Simulation summary

With PET-MAD-S 1.6 (machine-learned potential), we obtain for orthorhombic CuAlNBr (I2_12_12_1, No. 24) (remark: without LO-TO splitting) a highest phonon wavenumber at q = 0 (without LO–TO splitting) of 832 cm^-1.